Relaxed structures from a DFT study of Os on Ti's site in SrTiO3 (I4/mcm)

They can include metastable forms, forms that only their symmetry keeps from distorting, and reference structures, such as a clean host or a free molecule. Many lattices were held, and may come from another functional. Learned potentials proposed many of the starting structures, and made any amorphous part.

A supercell with the defect (78 O, 1 Os, 26 Sr and 25 Ti atoms, charge +3, net moment 1 μB), relaxed in HSE06:
130
Lattice="11.0356 -5.5178 0 8.2767 8.2767 3.913 -2.7588 2.759 11.7386" pbc="T T T"
Sr 8.288 0.027 1.908
Sr 5.546 2.735 1.905
O 8.265 -2.763 1.966
Sr 11.013 -2.696 1.961
Sr 2.819 -0.032 1.976
O 5.481 -0.014 1.969
O 10.997 -0.006 1.979
O 2.716 2.739 1.956
Ti 8.316 -2.757 3.824
Ti 5.565 -0.001 3.843
Ti 2.723 2.678 3.839
Ti 8.323 2.756 3.845
O 9.604 -4.157 3.905
O 4.124 -1.404 3.931
O 9.653 -1.403 3.94
O 6.896 -1.343 3.92
O 12.419 -1.341 3.919
Ti 11.076 0 3.85
O 1.312 1.411 3.876
O 4.07 1.357 3.92
O 6.83 1.429 3.912
O 9.604 1.375 3.926
O 12.369 1.409 3.925
O 15.146 1.366 3.932
Ti 13.859 2.728 3.854
O 4.153 4.109 3.917
O 9.657 4.134 3.928
O 15.211 4.085 3.947
O 6.921 4.231 3.923
O 12.43 4.189 3.912
Ti 5.447 5.394 3.855
Ti 11.122 5.46 3.893
O 9.53 6.9 3.917
O 6.915 7.04 3.907
Sr 11.053 -2.75 5.834
Sr 2.789 -0.022 5.847
Sr 8.305 0.014 5.805
Sr 13.781 -0.013 5.835
Sr 5.534 2.716 5.829
Sr 11.06 2.737 5.836
Sr 13.813 5.521 5.847
O 8.23 8.274 5.799
O 8.24 -2.765 5.884
O 5.497 0.002 5.885
O 11.01 0.008 5.899
O 2.714 2.752 5.871
O 8.237 2.761 5.884
O 13.747 2.758 5.89
Sr 16.501 2.766 5.891
Sr 8.296 5.448 5.886
O 11.005 5.529 5.866
O 5.524 5.569 5.862
Ti 8.318 -2.744 7.702
Ti 2.786 2.746 7.743
Ti 5.531 5.489 7.747
Ti 5.559 -0.001 7.752
Ti 11.073 0.002 7.77
O 1.364 1.351 7.836
O 4.122 1.406 7.83
O 6.878 1.359 7.849
O 9.637 1.403 7.842
O 15.161 1.414 7.833
Ti 8.316 2.754 7.755
Ti 13.827 2.763 7.765
O 1.324 4.118 7.839
O 6.839 4.132 7.829
O 12.349 4.124 7.836
O 4.089 4.171 7.797
O 9.592 4.165 7.83
O 15.115 4.167 7.826
Ti 11.072 5.512 7.778
O 6.896 6.896 7.819
O 9.64 6.939 7.803
O 6.841 -1.409 7.851
O 9.591 -1.369 7.853
O 12.394 1.356 7.883
Ti 8.27 8.233 7.908
Sr 2.775 0.005 9.718
Sr 8.269 0.064 9.696
Sr 0.055 2.762 9.697
Sr 5.52 2.777 9.714
Sr 11.049 2.788 9.719
Sr 2.786 5.534 9.711
Sr 13.806 5.532 9.715
Sr 5.518 8.267 9.74
O 5.477 -0.017 9.801
O 10.966 -0.042 9.827
O 2.735 2.765 9.794
O 8.247 2.755 9.801
O 13.782 2.785 9.811
O 5.478 5.516 9.787
Sr 8.284 5.492 9.758
O 10.981 5.517 9.79
O 8.26 8.285 9.763
O 8.27 -2.754 9.86
O 6.965 -1.385 11.731
Ti 5.449 0.09 11.663
Ti 11.1 0.105 11.685
O 4.067 1.327 11.744
O 1.276 1.417 11.731
O 6.833 1.376 11.75
O 12.351 1.409 11.749
Ti 2.732 2.819 11.662
Ti 8.285 2.772 11.668
Ti 13.855 2.807 11.677
O 6.879 4.145 11.745
O 12.401 4.163 11.747
Ti 5.538 5.528 11.661
Ti 11.064 5.523 11.672
O 6.837 6.914 11.721
O 9.584 6.866 11.745
O 12.348 6.914 11.74
O 6.881 9.675 11.739
O 9.582 -1.517 11.773
O 9.573 1.294 11.76
O 1.346 4.147 11.756
O 4.114 4.106 11.757
O 9.646 4.084 11.762
O 15.174 4.124 11.793
O 4.075 6.873 11.754
Ti 8.301 8.272 11.764
Sr 11.021 2.777 13.647
Sr 8.296 5.491 13.648
Sr 13.743 5.542 13.603
Sr 5.53 8.213 13.624
O 13.776 2.791 13.729
O 5.496 5.53 13.707
O 11.016 5.522 13.715
O 8.228 8.275 13.691
Os 16.534 5.517 15.644
